Calculated properties

compound, system, functional, remark, "core-level Ti 2p3/2 binding energy (from the Fermi level, calibrated to one measured line) [eV]"
bare C54-TiSi2(001), "surface Ti atom (bonded to 8 Si, and to C of the adsorbate; 0.1 Å above the adsorbate-free surface's top heavy atom) beside intact adsorbed HfCp(NMe2)3, coverage 0.64 per nm²", r2SCAN ΔSCF on r2SCAN+rVV10 geometries, "its lab check passed, but had no case like this; the thin slab distorts; the surface is metastable, as it has a lower form; partly dissociated, with a bond stretched by over 18%; its calibration, in a metal, may not carry over", 453.98
pristine TiN(100), "surface Ti atom (bonded to 5 N, and to S of the adsorbate; 0.1 Å below the adsorbate-free surface's top heavy atom) beside intact adsorbed BuSH, adsorption density 0.86 nm⁻²", r2SCAN ΔSCF on r2SCAN+rVV10 geometries, "its lab check passed, but had no case like this; its calibration, in a metal, may not carry over", 454.81